Computed values

LAK predicts that the hafnium tantalum tungsten oxide HfTa2WO8 (No. 2) (remark: doubtful: it includes the strain energy of another functional's geometry) has a ΔH_mix relative to HfW3O8 (C2/m) and HfTa3O8 (C2/m) of 11.56 meV atom⁻¹.